The (10-11) surface of AcO in R-3m was studied in r2SCAN+rVV10, where its work function φ equals 2.89 eV.